First-principles data

WC gives a neutral O vacancy (4-fold site) in LaBi2FeO6 in R3 (30-atom cell, from the pure elements) (remark: doubtful: it includes the strain energy of another functional's geometry) a defect formation energy of 4.13 eV.
MACE-MPA-0 (machine-learned potential) gives a neutral Ta vacancy in HfTa3C4 in Pm-3m (32-atom cell, from the pure elements) a defect formation energy of 4.74 eV.
DFT-PBEsol gives the neutral magnesium self-interstitial in magnesium cobalt oxide MgCoO<sub>2</sub> in Pc, monoclinic (vs. pure elements, 32 atoms/cell) a defect formation energy of -1.62 eV.
MS2 gives a neutral platinum vacancy in intermetallic IrPt in R-3m, rhombohedral (supercell of 32 atoms, under iridium-rich conditions) (remark: doubtful: it includes the strain energy of another functional's geometry) a defect formation energy of 1.79 eV.
rVV10 gives a neutral F interstitial in Ge2BiSbTe5 in R3m (36-atom cell, from the pure elements) a defect formation energy of -2.09 eV.
LAK gives a neutral zirconium-on-hafnium antisite defect in intermetallic HfZr<sub>3</sub> in P-6m2, hexagonal (supercell of 36 atoms, under zirconium-rich conditions) (remark: doubtful: it includes the strain energy of another functional's geometry) a defect formation energy of 0.38 eV.
DFT (r2SCAN) gives neutral interstitial hydrogen in alpha-SnO (-0.75% biaxial (001) strain, 32-atom supercell, O-rich conditions) (remark: doubtful: it includes the strain energy of another functional's geometry) a defect formation energy of 1.72 eV.
DFT-PBE gives a neutral zirconium vacancy in Zr<sub>2</sub>CS MAX phase (vs. pure elements, 32 atoms/cell) a defect formation energy of 4.60 eV.
PBE+D3(BJ) gives a neutral aluminum vacancy (next to 4 As) in Al<sub>3</sub>As<sub>2</sub>Sb in P3m1, trigonal (vs. pure elements, 24 atoms/cell) (remark: doubtful: it includes the strain energy of another functional's geometry) a defect formation energy of 3.41 eV.
PET-OMat-S (machine-learned potential) predicts that a neutral As-on-In antisite in InAs in P3m1 (36-atom cell, As-rich) has a defect formation energy of 0.92 eV.
DFT (r2SCAN) predicts that a neutral aluminum-on-molybdenum antisite defect in intermetallic TaNbMo<sub>2</sub>Al<sub>12</sub> in Pmmm, orthorhombic (vs. pure elements, 32 atoms/cell) has a defect formation energy of 2.24 eV.
DFT (LDA) predicts that a neutral O vacancy (next to 2 Ge and 1 Si) in GeSiO4 in P-421m (24-atom cell, from the pure elements) (remark: doubtful: it includes the strain energy of another functional's geometry) has a defect formation energy of 5.33 eV.